{"formula": "gas-phase reaction CoCp(vtms)(CO) → CoCp(CO) + SiMe3(vinyl)", "case": "vtms: vinyltrimethylsilane", "xc": "PBE0-D3(BJ)", "shortest Co-C distance to the leaving ligand in the reactant [Å]": 1.993, "longest Co-C bond length to the leaving ligand in the reactant [Å]": 2.014, "total Wiberg-Mayer bond order to the leaving ligand": 1.00, "Bader charge of the leaving ligand in the reactant [e]": -0.19, "electronic bond dissociation energy without fragment relaxation [kJ mol⁻¹]": 170}